DFT results

Crystal; Symmetry; System; Theory; Result; observed
CrGeLi2S6; R3; -; GGA-PBEsol; formation energy from the elements -0.53 eV atom⁻¹; -
Hg2MgSeTe2; Imm2; -; GGA-PBEsol; formation energy from the elements -0.44 eV atom⁻¹; -
ClPW; P-6m2; -; PBE+D3(BJ); average volume per atom 16.9 Å^3/atom; -
Cl3HRb4; P4/mmm; -1% biaxial strain in the (100) plane; GGA-PBEsol; average volume per atom 33.0 Å^3/atom; -
In2PSb; P3m1; -; DFT-LDA; average volume per atom 29.1 Å^3/atom; -
ZrS2; P-3m1; -; GW (G₀W₀@PBE); theoretical direct band gap 2.378 eV; -
MgO2Zn; P3m1; -; GW (G₀W₀@PBE); theoretical band-gap energy 3.45 eV; Mg0.5Zn0.5O (alloy): band gap 4.5 eV (film)
FeNiPdPt; Cmmm; -; PET-OMat-S (machine-learned potential); lowest zone-center optical phonon frequency (negative if imaginary) 64.84 cm^-1; -